DFT results

DD-PBE0 on HSE06 geometries run on wurtzite GaN (space group P63mc), interstitial N, charge +2, spin 1/2, about C1 symmetry, nucleus: Ga with 4 N at 1.91 to 1.96 Å, 4.64 Å from the atom with the most spin finished: ⁶⁹Ga quadrupole coupling constant = -12.1 MHz, integrated spin magnetization in the atom's Voronoi volume = 0.003 electrons